gaseous SrCl2, name: strontium dichloride by G0W0@ωB97X-D3(BJ)//ωB97X-D3(BJ) (remark: not checked against measurements) => binding energy of occupied level 2 counted down from the HOMO, degenerate levels counted once 10.9 eV, binding energy of occupied level 3 counted down from the HOMO, degenerate levels counted once 11.7 eV, binding energy of occupied level 4 counted down from the HOMO, degenerate levels counted once 22.9 eV
gaseous [AlBr3]2, name: aluminium tribromide dimer by G0W0@ωB97X-D3(BJ)//ωB97X-D3(BJ) (remark: not checked against measurements) => binding energy of occupied level 2 counted down from the HOMO, degenerate levels counted once 11.2 eV, binding energy of occupied level 3 counted down from the HOMO, degenerate levels counted once 11.5 eV, binding energy of occupied level 4 counted down from the HOMO, degenerate levels counted once 11.9 eV, binding energy of occupied level 5 counted down from the HOMO, degenerate levels counted once 12.5 eV, binding energy of occupied level 6 counted down from the HOMO, degenerate levels counted once 12.8 eV, binding energy of occupied level 7 counted down from the HOMO, degenerate levels counted once 13.6 eV
gaseous PbCl4, name: lead tetrachloride by G0W0@ωB97X-D3(BJ)//ωB97X-D3(BJ) (remark: not checked against measurements) => binding energy of occupied level 2 counted down from the HOMO, degenerate levels counted once 12.7 eV, binding energy of occupied level 3 counted down from the HOMO, degenerate levels counted once 14.1 eV, binding energy of occupied level 4 counted down from the HOMO, degenerate levels counted once 18.3 eV, binding energy of occupied level 5 counted down from the HOMO, degenerate levels counted once 25.4 eV, binding energy of occupied level 6 counted down from the HOMO, degenerate levels counted once 26.3 eV